Simulation summary

gaseous PhNO2⁻ (doublet, anion of: nitrobenzene) was studied in ωB97X-D3(BJ), where its r(N–O) equals 1.275 angstrom, its r(N–C) equals 1.388 angstrom, its shortest bond distance r(C–C) equals 1.390 angstrom, its max. bond length d(C-C) equals 1.421 angstrom, its C-H bond length (min.) equals 1.091 angstrom and its longest bonded C–H distance equals 1.096 angstrom.

Within ωB97X-D3(BJ), gaseous PhNO2⁺ (doublet, cation of: nitrobenzene) is found to have a r(N–O) of 1.205 angstrom, a r(N–C) of 1.493 angstrom, a shortest bond distance r(C–C) of 1.384 angstrom, a max. bond length d(C-C) of 1.452 angstrom and a r(C–H) of 1.095 angstrom.